| Crystal | Space group | Case | Method | Remark | Result |
|---|---|---|---|---|---|
| ordered Ga₀.₇₅Al₀.₂₅P | P-43m | Pt(Al) defect, ordered phase of the alloy | HSE06 | spin-orbit coupling matters here, and is left out; less sure for a partly filled d or f shell; a lower state may be missing | trap level E_t − E_v (-/2-) 1.68 eV; trap depth E_c − E_t (-/2-) 0.61 eV |
| reaction MoOCl4(g) + 7/3 SiH3CH3(g) → MoSi2(s) + 1/3 SiCl3CH3(g) + CO(g) + 3 H2(g) + CH4(g) + 3 HCl(g) | - | - | RPBE//rev-vdW-DF2 | this method missed its lab check, putting depositions too far uphill | ΔE_el for the reaction 0.59 eV; free energy change of the reaction at 200 °C, 1 bar of each gas -2.51 eV; free energy change of the reaction at 300 °C, 1 bar of each gas -3.08 eV; free energy change of the reaction at 400 °C, 1 bar of each gas -3.65 eV |
| gas-phase abstraction from Sn(CH₃)₄ by OH to form Sn(CH₂)(CH₃)₃ and H₂O | - | - | transition-state theory with Eckart tunneling on ωB97M-V//ωB97X-D3(BJ) | - | decadic logarithm of the reaction rate constant in cm³ per molecule per second at 100 °C in the high-pressure limit -12.1; decadic logarithm of the reaction rate constant in cm³ per molecule per second at 200 °C in the high-pressure limit -12.1; decadic logarithm of the reaction rate constant in cm³ per molecule per second at 300 °C in the high-pressure limit -12.0; decadic logarithm of the reaction rate constant in cm³ per molecule per second at 400 °C in the high-pressure limit -11.9 |
| gaseous NbCl4(NEtMe) | - | name: tetrachloro(ethylmethylamido)niobium | ωB97M-V//ωB97X-D3(BJ) | - | N 2p weight in the hole orbital created by vertical ionization 50 %; Cl 3p weight in the hole orbital created by vertical ionization 25 %; H 1s weight in the hole orbital created by vertical ionization 9 %; C 2p weight in the hole orbital created by vertical ionization 8 %; Nb 4d weight in the hole orbital created by vertical ionization 8 %; r.m.s. radius of the orbital that loses an electron on vertical ionisation 2.1 Å |
| Al₂SiO₅/GaN(0001) | - | Ga atom (bonded to 1 O at 1.89 Å and 3 N at 1.93 to 1.95 Å; bonded to the added O; 0.9 Å into the GaN from the interface at the Ga face (0001) of GaN) at a Ga dangling bond (backed by three N) with added OH (charge 0; 0.2 Å into the amorphous Al2SiO5 from the interface at the Ga face (0001) of GaN) in a stack | PBEsol ΔSCF on HSE06 geometries | atoms' shifts narrowly missed their lab check; one small model of the interface | Ga 2p chemical shift relative to the same atom in the absence of the defect 0.63 eV; initial-state contribution to the Ga 2p core-level shift relative to the same atom without the defect 0.35 eV; contribution of final-state screening to the gallium 2p XPS shift compared with the same atom without the defect 0.28 eV |
| TaN | P-6m2 | Cl trapped at a vacancy of Ta | r²SCAN+rVV10 on rescaled r²SCAN geometries | not checked against measurements; the small cell strains the interstitial, raising its energy | log₁₀(N_vac/N_host) for a trapped Cl fraction of 0.5 at T = 100 °C -80.3; log₁₀(N_vac/N_host) for a trapped Cl fraction of 0.5 at T = 400 °C -44.7; log₁₀(N_vac/N_host) for a trapped Cl fraction of 0.5 at T = 800 °C -28.2 |
| 2H-WS₂ | P6₃/mmc | nearest-neighbor Mo(W)–Hᵢ pair, 2H polytype, at the measured lattice, charge -1, atom: Mo with 6 S at 2.37 to 2.73 Å, part of the defect | PBEsol ΔSCF on r²SCAN geometries | such values missed their lab check, which had only other elements | ΔE_B(Mo 3d) relative to Mo_W (q = 0) -1.12 eV |
| solid Mg(C5Me5)(C2H12B2N)(thf) (C2H12B2N has SMILES [BH3-][N+]([BH3-])(C)C) | - | 4 formula units per primitive cell of the P21/c molecular crystal | rev-vdW-DF2 | this method missed its lab check on differences between like compounds; melting and decomposition are ignored; this method overstates metal-organics' vapor pressures, on average over tenfold; this functional's sublimation energies depend on the pseudopotentials | log₁₀[p_vap(25 °C)/Pa] -5.3; log₁₀[p_vap(125 °C)/Pa] 0.5; log₁₀[p_vap(175 °C)/Pa] 2.4; log₁₀[p_vap(225 °C)/Pa] 3.9; temperature for a sublimation pressure of 1 Torr 440 K |
| amorphous oxide of In and Zn in the atomic ratio 5:1 | - | In atom (bonded to 6 O at 2.12 to 2.37 Å) (the lower in coupling of 2 such), pristine, quenched model 4 | HSE06 on r²SCAN geometries | such values missed their lab check, which had only other elements; a learned potential made the glass | ¹¹⁵In quadrupolar coupling constant C_Q -193 MHz |
| cadmium-doped wurtzite ZnO (8.33% of cation sites) | - | (0001) film, +2% epitaxial strain, one Zn₄₄Cd₄O₄₈ SQS supercell | r²SCAN+rVV10 | not checked against measurements | low-frequency dielectric constant for E ⊥ c, clamped cell 9.40; static dielectric constant along c at fixed strain 10.44 |
| hydroxylated α-Al₂O₃(0001) slab carrying 15.3 bridging OH groups per square nanometer of surface | - | Al atom (bonded to 3 O, and to O of the surface) of intact adsorbed Al(OMe)3, at a coverage of 0.73/nm² | PBEsol ΔSCF on r²SCAN+rVV10 geometries | not checked against measurements | core-level Al 2p3/2 binding-energy shift (relative to Al bonded to 3 O in gaseous Al(OMe)3) -1.93 eV |
| low-cristobalite SiO₂(101) (single-silanol coverage: 4.9 nm⁻²) | - | band of the O-H stretch of weakly hydrogen-bonded OH bonded to Si (the higher in wavenumber of 2 such; one mode per cell) at the reacting site before the step O-HfI3* + H2O → O-HfI2(OH)* + HI (earlier: HfI4 binds at O-H and loses I as HI), simulation cell of 1.6 nm² | r²SCAN+rVV10 | such values missed their lab check in r2SCAN+rVV10 | harm. freq. 3782 cm-1; harmonic frequency with H replaced by D 2755 cm-1 |